amorphous Al2O3 surface with an OH density of 7.2 nm⁻², reaction [C2H3O2]* + MoO2Br2 → Br* + [C2H3O2]MoO2Br* at a full inhibitor layer of acetic acid (bound by AcOH + OH* → C2H3O2* + H2O; 5.4 per nm²), 10 Pa gas pressure, 1.11 nm² cell; transition-state theory on r2SCAN+rVV10 (remark: not checked against measurements; from a constrained structure, not a true saddle; one patch of a glass that a learned potential made; the reference layer relaxed to a lower form; the slab has a lower form; with estimated vibrations); log10 A (s⁻¹), reaction from the adsorbed state, 400 °C: 13.2; decadic logarithm of the rate coefficient in s⁻¹ for reaction out of the adsorbed state at 400 °C: 2.4
amorphous Si3N4 with 4.3 NH2 and 4.3 NH per 100 Å² of surface, reaction Mo(CO)6 → Mo(CO)5* + CO at a full inhibitor layer of butanoic acid (bound by nPrCOOH + NH2* → C4H7O2* + NH3; 4.3 per nm²), 10 Pa gas pressure, 1.16 nm² cell; transition-state theory on r2SCAN+rVV10 (remark: not checked against measurements; its edge-sharing tetrahedra may be unusually reactive; one patch of a glass that a learned potential made; the slab has a lower form; with estimated vibrations); log10 A (s⁻¹), reaction from the adsorbed state, 250 °C: 12.2; decadic logarithm of the rate coefficient in s⁻¹ for reaction out of the adsorbed state at 250 °C: -10.9
TiN(111) with θ(O) = 1 at the next N sites and θ(H) = 1/3 on top of the O, reaction O-H* + RuCpEt(CO)2 → O-Ru(C5H5)(CO)2* + C2H6 (RuCpEt(CO)2 = dicarbonyl(cyclopentadienyl)(ethyl)ruthenium), 10 Pa gas pressure, 0.93 nm² cell; transition-state theory on r2SCAN+rVV10 (remark: this method missed its lab check on sticking probabilities; with estimated vibrations); log10 A (s⁻¹), reaction from the adsorbed state, 250 °C: 11.7; decadic logarithm of the rate coefficient in s⁻¹ for reaction out of the adsorbed state at 250 °C: -14.3
bare Cu(111), reaction Si(nBu)(OH)3 → Si(nBu)(OH)2* + OH* (Si(nBu)(OH)3 = butyltrihydroxysilane), 0.88 nm² cell, gas at 10 Pa; transition-state theory on r2SCAN+rVV10 (remark: this method missed its lab check on sticking probabilities; crowded by its periodic images; with estimated vibrations); log10 A (s⁻¹), reaction from the adsorbed state, 250 °C: 12.4; decadic logarithm of the rate coefficient in s⁻¹ for reaction out of the adsorbed state at 250 °C: 1.2
bare Ru(0001) slab, reaction [C7H5O]* + HfCp(NMe2)3 → NMe2* + [C7H5O]Hf(C5H5)(NMe2)2* (HfCp(NMe2)3 = (cyclopentadienyl)tris(dimethylamido)hafnium) at a full inhibitor layer of benzaldehyde (bound by benzaldehyde → C7H5O* + ½ H2; 2.5 per nm²), less one molecule per cell,, 10 Pa gas pressure, 1.57 nm² cell; transition-state theory on r2SCAN+rVV10 (remark: not checked against measurements; an unconfirmed saddle; with estimated vibrations); log10 A (s⁻¹), reaction from the adsorbed state, 250 °C: 8.4; decadic logarithm of the rate coefficient in s⁻¹ for reaction out of the adsorbed state at 250 °C: -1.9
bare W(110) slab, reaction [S]* + MoO2Cl2 → Cl* + [S]MoO2Cl* at a full inhibitor layer of butanethiol (bound by BuSH → C4H9* + S* + ½ H2; 2.7 per nm²), 10 Pa gas pressure, 1.48 nm² cell; transition-state theory on r2SCAN+rVV10 (remark: not checked against measurements; from a constrained structure, not a true saddle; the adsorbed precursor is ionized, so this holds only at about one per cell; the top may be a constrained point on the way into the layer; with estimated vibrations); log10 A (s⁻¹), reaction from the adsorbed state, 400 °C: 11.6; decadic logarithm of the rate coefficient in s⁻¹ for reaction out of the adsorbed state at 400 °C: 9.1
methylated a-SiO2 (SiOCH model) with 2.8 Si-CH3 and 1.4 OH per nm², reaction O-H* + Ru(tmm)(CO)3 → O-Ru(CO)3(tmm·H)* (Ru(tmm)(CO)3 = tricarbonyl(trimethylenemethane)ruthenium) at a full inhibitor layer of bis(dimethylamino)dimethylsilane (bound by SiMe2(NMe2)2 + H* → SiC4H12N* + C2H7N; 0.7 per nm²), 10 Pa gas pressure, 1.45 nm² cell; transition-state theory on r2SCAN+rVV10 (remark: not checked against measurements; one patch of a glass that a learned potential made; the slab may have a lower form; with estimated vibrations); log10 A (s⁻¹), reaction from the adsorbed state, 250 °C: 13.1; decadic logarithm of the rate coefficient in s⁻¹ for reaction out of the adsorbed state at 250 °C: -4.5
amorphous HfO2 surface with an OH density of 6.7 nm⁻², reaction O-[C3H9Si]* + Hf(NMe2)4 → O-Hf(NMe2)3* + [C3H9Si]NMe2 (Hf(NMe2)4 = tetrakis(dimethylamido)hafnium) at a full inhibitor layer of hexamethyldisilazane (bound by SiMe3(NHSiMe3) + H* → SiC3H9* + SiC3H11N; 2.5 per nm²), less one molecule per cell,, 10 Pa gas pressure, 1.19 nm² cell; transition-state theory on r2SCAN+rVV10 (remark: not checked against measurements; from a constrained structure, not a true saddle; one patch of a glass that a learned potential made; other bonds change too; with estimated vibrations); log10 A (s⁻¹), reaction from the adsorbed state, 250 °C: 7.5; decadic logarithm of the rate coefficient in s⁻¹ for reaction out of the adsorbed state at 250 °C: -1.2
Si(110) slab with one H adsorbed on each Si atom of the top layer, reaction Si-H* + Si2H6 → Si-SiH2(SiH3)* + H2, 10 Pa gas pressure, 1.25 nm² cell; transition-state theory on r2SCAN+rVV10 (remark: this method missed its lab check on sticking probabilities; with estimated vibrations); log10 A (s⁻¹), reaction from the adsorbed state, 250 °C: 12.0; decadic logarithm of the rate coefficient in s⁻¹ for reaction out of the adsorbed state at 250 °C: -11.8
amorphous MoO3 with 4.1 OH per nm² (a model of molybdenum's native oxide), reaction O-H* + Ru(C6H6)(chd) → O-Ru(chd)(C6H6·H)* (Ru(C6H6)(chd) = (benzene)(1,3-cyclohexadiene)ruthenium), 1.46 nm² cell, gas at 10 Pa; transition-state theory on r2SCAN+rVV10 (remark: this method missed its lab check on sticking probabilities; a lower path may exist; from a constrained structure, not a true saddle; its electronic state is in doubt; one patch of a glass that a learned potential made; with estimated vibrations); log10 A (s⁻¹), reaction from the adsorbed state, 250 °C: 12.5; decadic logarithm of the rate coefficient in s⁻¹ for reaction out of the adsorbed state at 250 °C: -8.8
bare Mo(110) slab, reaction SiMe2(NMe2)2 → SiMe2(NMe2)* + NMe2* (SiMe2(NMe2)2 = bis(dimethylamino)dimethylsilane), 10 Pa gas pressure, 1.12 nm² cell; transition-state theory on r2SCAN+rVV10 (remark: this method missed its lab check on sticking probabilities; crowded by its periodic images); log10 A (s⁻¹), reaction from the adsorbed state, 250 °C: 13.3; decadic logarithm of the rate coefficient in s⁻¹ for reaction out of the adsorbed state at 250 °C: 12.6
amorphous RuO2 film on Ru(0001) bearing 3.8 OH/nm² (model of the native oxide on Ru), reaction [C2H3O2]* + Ru(tmm)(CO)3 → [C2H3O2]Ru(tmm)(CO)2* + CO (Ru(tmm)(CO)3 = tricarbonyl(trimethylenemethane)ruthenium) at a full inhibitor layer of acetic acid (bound by AcOH + OH* → C2H3O2* + H2O; 3.8 per nm²), 10 Pa gas pressure, 1.57 nm² cell; transition-state theory on r2SCAN+rVV10 (remark: not checked against measurements; an unconfirmed saddle; one patch of a glass that a learned potential made; with estimated vibrations); log10 A (s⁻¹), reaction from the adsorbed state, 250 °C: 12.4; decadic logarithm of the rate coefficient in s⁻¹ for reaction out of the adsorbed state at 250 °C: -6.1